According to r²SCAN+rVV10, a zero-bias junction of w-Al0.67Sc0.33N(0001) with Ti-terminated TiN(111) on both sides (8 cation planes thick, ordered alloy with zigzag chains of the rarer cation, rock-salt TiN strained to fit the film, abrupt single-domain model, with 2/3 N added for each outermost cation at its top interface, polarized toward the top interface, at the interface that the polarization points away from) (remark: not checked against measurements; the electrode is strained by up to 5.6%) has a number of contacts per unit area between film N and electrode Ti atoms of 25.3 per nm², a d_min(N_film–Ti_electrode) of 2.22 angstrom, an average N(film)–Ti(electrode) bond length of 2.30 angstrom, a number of contacts per unit area between film Al and electrode Ti atoms of 14.5 per nm², a d_min(Al_film–Ti_electrode) of 2.63 angstrom and an average Al(film)–Ti(electrode) bond length of 2.87 angstrom.
According to scalar-relativistic ωB97M-V, an isolated pair of neutral Se and I atoms (lowest electronic state found, head-on collision, by centre-of-mass energy) (remark: not checked against measurements) has a minimum approach distance at an energy of 1000 eV of 0.677 angstrom and a minimum approach distance at an energy of 3000 eV of 0.4762 angstrom.
At the r²SCAN on r²SCAN+rVV10 geometries level, an F atom (bonded to Al of the surface) of the adsorbed product of the step MoF6 → MoF5* + F* on bare α-Al2O3 (0001) substrate (coverage = 0.73/nm2) (remark: the product may have lower forms) shows a ground-state Bader charge of F of -0.85 e, a final-state Bader charge of F, including the core-hole charge of 0.01 e and a Bader electrons gained by the adsorbate upon core-hole creation (overestimates the charge transfer) of 0.17.
According to r²SCAN + transition-state theory with r²SCAN vibrations, substitutional Al on the Ti sublattice paired with a single Ti vacancy in Al2Ti (Cmmm, No. 65) (a < b setting) (remark: this method missed its lab check on diffusion in compounds; uses lower magnetic states in which it wasn't relaxed) has a log10 of the defect diffusion coefficient along the c axis in cm²/s at 300 °C of -28.4.
At the harmonic transition-state theory on rev-vdW-DF2 level, F transfer from Al(N(CH3)2)2F* to the Al-terminated γ-TiAl(110) surface to give Al(N(CH3)2)2* and F* (remark: this method missed its lab check on barriers) shows a lg(k_fwd/s⁻¹) at 200 °C of 6.6, a lg(k_fwd/s⁻¹) at 300 °C of 7.8, a lg(k_fwd/s⁻¹) at 400 °C of 8.6, a lg(k_rev/s⁻¹) at 300 °C, site-normalised, unit coverages of 11.1 and a log₁₀ of the surface reaction probability per collision from the gas phase at 300 °C of 0.0.
At the rev-vdW-DF2 level, the surface step NH3* + F* → NH2* + HF* on the Al/Ir-terminated (110) face of IrAl shows a N-H separation at the saddle point for the dissociating bond of 1.58 angstrom, a TS H···F distance (bond formation) of 1.06 angstrom, a magnitude of the imaginary frequency at the transition state in the rigid-slab approximation of 289 1/cm, a Q_ads^TS (Bader, net) of -0.79 e and an E_ZPE(TS) − E_ZPE(IS) of -0.13 eV.
According to HSE06 ΔSCF on r²SCAN geometries, a F-on-O substitution (F_O) in zircon-type ZrSiO4 (charge +1, atom: Si with 3 O at 1.59 Å and 1 F at 1.68 Å, 1.7 Å from the defect) (remark: such values missed their lab check; the frozen core may make Si's shifts 10 to 20% too large) has a Si 2p XPS chemical shift relative to the defect-free host of 1.29 eV.
According to BEEF-vdW on rescaled rev-vdW-DF2 geometries, one Si-for-Al substitution 5.7 Å deep in NiAl(100) with Al termination (remark: the same calculation in rev-vdW-DF2 missed its lab check on pure metals; the clean slab may be magnetic) has an E_sub (Si replacing Al, solid Si and Al as references) of 0.43 eV.
According to r²SCAN+rVV10, the band of the Si-N stretch of NH bonded to Hf and Si (mixed with the motion of the slab's own bonds; one mode per cell) at the reacting site after the step N-H* + HfCl4 → N-HfCl3* + HCl on α-cristobalite SiO2(101) surface with 4.9 NH2/nm² (1.6 nm² per periodic cell) (remark: one of several forms of this termination; the product may have lower forms) has an average length of the stretching bonds of 1.696 angstrom, a Cartesian interatomic force constant along the bond of 21.0 eV/Å² and a relative weight of the specified vibration in the band of 45 %.
According to LDA on r²SCAN+rVV10 geometries, the (11-20) 180° domain wall in R3c Li0.841Na0.159NbO3 (the Y wall, one random arrangement of 220 sites) (remark: not checked against measurements) has an areal energy density of the domain wall of 106 mJ/m² and an average Peierls-type barrier for one-step motion of a flat domain wall of 28 mJ/m².
At the rev-vdW-DF2 on r²SCAN+rVV10 geometries level, one Kr atom in a-Si2N2O (guest in the ring of 6 Si, 3 N and 3 O forming one cell's bottleneck, centered 1.46 Å from the nearest atom of the guest-free glass, with a closest Kr–Si contact of 2.24 Å) (remark: not checked against measurements; a learned potential made the glass; bonds of the glass change) shows an E_TS − E_gas for permeation (TS: highest point of the easiest path through the glass, gas: free-gas reference state) of 7.31 eV.
According to DFT-PBEsol, Al substituting for Co at the Σ3 (112)[1-10] symmetric tilt grain boundary in fluorite CoSi2 (one solute atom per 1.04 nm²) (remark: not checked against measurements) has an impurity segregation energy at the most favourable site with respect to a substitutional lattice site in bulk CoSi2 (negative = exothermic) of -0.63 eV.
At the DFT (r2SCAN) level, a Ga atom (bonded to 4 O; 3.46 Å from the defect) at an O vacancy holding one H (charge -1; as H on metal; the missing O was bonded to 2 In and 1 Ga; nearest metals Ga at 1.6 Å, In at 2.1 Å, In at 2.7 Å, Ga at 3.5 Å and Ga at 3.6 Å) in a-InGaZnO4 (cooling rate 270 K/ps) (remark: such values missed their lab check; a learned potential made the glass; it may ionize in a larger cell; metals trap two of the electrons, and in HSE06 such forms are almost never as stable as charge +1) shows a nuclear quadrupole coupling constant C_Q of ⁷¹Ga of 13.0 MHz and an EFG asymmetry parameter η of 0.24.
At the r²SCAN-D4//ωB97X-D3(BJ) level, electron-attachment-induced fragmentation of gaseous Si(NSi2H6) into NSi2H6⁻ and a neutral silicon atom (remark: not checked against measurements) shows a 0 K thermochemical limit for the reaction of 1.49 eV.
According to hybrid DFT (HSE06), a vacancy–vacancy defect pair (Va_C–Va_C) in 4H-silicon carbide (4H polytype, charge +1, spin 1/2, on the hexagonal site of C and the quasi-cubic site of C, about Cs symmetry, nucleus: Si with 2 C at 2.02 to 2.03 Å and 3 Si at 2.38 to 2.64 Å, 2.62 Å from the atom with the most spin) has a site spin magnetisation (Voronoi-cell integration) of 0.098 electrons, an integrated s spin density inside the atomic PAW sphere of -0.011 electrons, a l = 1 component of the spin population in the atom's PAW sphere of 0.001 electrons and a d-projected spin magnetization within the atom's PAW sphere of 0.029 electrons.
According to HISS, a near-interface Si dangling bond with three C back-bonds at SiO2 on both polar faces of 4H-SiC, in model 3 (0.6 Å into the 4H-SiC from interface 1, the Si face, (0001), of 4H-SiC against SiO2, total charge +1, reaction: Si-H + H in a bond of the channel → bare Si + H2) (remark: one path at one site in one model; the same calculation in HSE06 missed its lab check) has an energy of the initial state relative to the neutral dangling bond alone, H2 in the gas and a hole at the valence edge of 4H-SiC of -2.12 eV, an energy of the transition state relative to the neutral dangling bond alone, H2 in the gas and a hole at the valence edge of 4H-SiC of -0.84 eV and an energy of the final state relative to the neutral dangling bond alone, H2 in the gas and a hole at the valence edge of 4H-SiC of -1.96 eV.
At the DFT (r2SCAN) level, the bcc W(110)/TaN(111)/bcc W(110) junction with 7 atomic layers of N-terminated rock-salt TaN (written from the bottom layer up, lattice-matched with 6:5:6 surface cells, strains up to 1.3%, close-packed rows misoriented by 19° at the lower interface and 19° at the upper) (remark: an idealized interface; a lower structure may exist) shows a Q_Bader/A of the lower W of 6.6 e/nm², an areal Bader charge density of the TaN of -13.0 e/nm² and an areal Bader charge density of the top W of 6.4 e/nm².
At the transition-state theory on optB88-vdW//r²SCAN+rVV10 level, the reaction N-H* + MoF6 → N-MoF5* + HF on a-Si3N4 (F: 4.3 nm⁻², NH: 4.3 nm⁻²) (lateral cell area 1.16 nm², under 10 Pa of gas) (remark: r2SCAN+rVV10 missed its lab check on sticking probabilities; its edge-sharing tetrahedra may be unusually reactive; one patch of a glass that a learned potential made; the slab has a lower form; with estimated vibrations) shows a log₁₀ of the net reaction rate per surface site (s⁻¹) at 150 °C, side reactions ignored of -5.9, a log₁₀ of the net reaction rate per surface site (s⁻¹) at 250 °C, side reactions ignored of -4.9, a log₁₀ of the net reaction rate per surface site (s⁻¹) at 350 °C, side reactions ignored of -4.1 and a log₁₀ of the net reaction rate per surface site (s⁻¹) at 450 °C, side reactions ignored of -3.5.
At the r²SCAN+rVV10 + transition-state theory with a kT/h prefactor level, Si dangling bond back-bonded to two Si and one O near the interface of the HfO2/SiO2/Si(001) stack (0.5 Å into the Si from interface 4, the lower (001) face of Si against SiO2, total charge 0, reaction: among the atoms of Si-H + HF, a step that breaks Si-H, O-H and Hf-F and forms Si-F, Hf-H and H-H) (remark: one path at one site in one model; a more direct path may be much lower; the start differs between HSE06 and r2SCAN; not checked against measurements) shows a log10 of the ZPE-corrected forward rate constant in s⁻¹ at 125 °C of -6.3 and a log10 of the ZPE-corrected forward rate constant in s⁻¹ at 400 °C of 1.8.
According to HSE06//r²SCAN+rVV10, initially bare (110)-oriented InP after a surface uptake of 2.0 × 10¹⁴ HF/cm² (1.47 nm² slab cell) (remark: a rebuilt layer, which a real surface needn't reach; r2SCAN+rVV10 missed its lab check on level shifts) has a shift of the vacuum level from the unmodified surface, relative to the potential deep in the slab of -0.15 eV.
According to scalar-relativistic PBE0, an isolated neutral H–Ti atom pair (lowest-energy state found, classical scattering from the repulsive branch, as a function of c.m. collision energy) (remark: not checked against measurements) has a σ_MT(E = 100 eV) of 0.796 Å², a σ_MT(E = 300 eV) of 0.354 Å², a σ_MT(E = 1000 eV) of 0.110 Å² and a σ_MT(E = 3000 eV) of 0.0295 Å².
At the ωB97X-D3(BJ) level, the prereaction complex for gas-phase formation of RhI(PF3)2 and HCl from RhCl(PF3)2 and HI by protonolysis (spin-zero state) shows a molar entropy at 298 K and 1 bar referenced to the isolated reactants of -145.9 J/(mol K) and a Hirshfeld charge of the first reactant fragment of -0.24 e.
According to ωB97M-V//ωB97X-D3(BJ), dissociative electron attachment to gas-phase SiF2BrI yielding SiF2Br⁻ + I (remark: not checked against measurements) has a 0 K thermochemical limit for the reaction of 0.35 eV.
According to PW6B95-D3(BJ)//ωB97X-D3(BJ), the pre-reaction adduct for gas-phase formation of Hf(CH3)I3 and SiI(OSiH3)3 from HfI4 and Si(CH3)(OSiH3)3 (singlet; second reactant: a molecular model of a methyl; surface modeled: a low-k organosilicate) (remark: not checked against measurements) has a relative enthalpy at 298 K (vs. separated reactants) of -49.8 kJ/mol.
According to RPBE + a Boltzmann size-effect model, ZrCo2Si2 (I4/mmm, No. 139) (monocrystalline, zero surface specularity, mean over crystallographic orientations) (remark: not checked against measurements; its bulk resistivity comes from a calculation that missed its lab check) has a square-wire resistivity at 295 K and 5 nm linewidth of 44.0 μΩ-cm, a square-wire resistivity at 295 K and 10 nm linewidth of 29.6 μΩ-cm, a square-wire resistivity at 295 K and 20 nm linewidth of 22.3 μΩ-cm and a square-wire resistivity at 295 K and 50 nm linewidth of 18.0 μΩ-cm.
At the r²SCAN+rVV10 on r²SCAN geometries level, interstitial Mo in amorphous In2O3 (q = +6, mean over supercells) (remark: not checked against measurements; a learned potential made the glass; a saddle is unconfirmed; a lower path may be missing) shows an E_m for migration 10 Å away from the lowest-energy site of 5.46 eV.
At the CCSD(T)//ωB97X-D3(BJ) level, the gas-phase dissociative ionization e⁻ + GaBr2 → GaBr + Br⁺ + 2 e⁻ (remark: not checked against measurements) shows a 0 K thermochemical limit for the reaction of 13.15 eV.
According to DFT (r2SCAN), a single Mg atom inserted into an amorphous SiN:H network with 20 at.% H (midgap Fermi level) (remark: not checked against measurements; the glass is a bond-switching model; no lower charge was tried; the guest binds to a flaw of the glass in some cells) has a q of the most stable charge state of 0.00 e.
At the rev-vdW-DF2 level, atomic H adsorbed on Ru(0001) precovered with 0.6 cymene per nm² (1.59 nm² cell, cymene: p-cymene) shows a q_ads (Bader) of -0.26 e, a ΔWF on adsorption of 0.01 eV and a highest harmonic vibrational frequency of the adsorbate of 1081 1/cm.
According to RPBE on rescaled r²SCAN geometries, B hopping between interstitial positions in rhodium silicide (Pnma, No. 62) (remark: not checked against measurements) has a migration energy for three-dimensional diffusion excluding zero-point energy of 1.46 eV and an E_m for 3D diffusion (incl. r2SCAN ZPE) of 1.43 eV.
At the rev-vdW-DF2 level, the reaction SiH3CH3* → CH3* + SiH3* on Mo(110) (remark: this method missed its lab check; it probably has a faster way to split) shows a transition-state energy relative to the adsorbed reactant of 0.50 eV and an E_TS relative to the gas-phase reactant of -1.53 eV.
At the HSE06 on r²SCAN+rVV10 geometries level, polar orthorhombic (Pca21) HfO2 with Ce on 6.25% of the cation sites ((001) film at 0% biaxial strain, one quasi-random Hf30Ce2O64 cell, uniform polarization reversal with the polar and spacer layers swapping roles) (remark: not checked against measurements) shows a polarisation switching barrier of 69.9 meV per formula unit.